Calculated properties

r2SCAN+rVV10//rev-vdW-DF2 gives the SiHF/HfSi(210) adsorption system (Si-terminated surface, crystal axes chosen so that b < c < a) (remark: the same calculation in rev-vdW-DF2 missed its lab check) a formation energy referenced to gas-phase HF, SiH₄ and H₂ of -1.81 eV.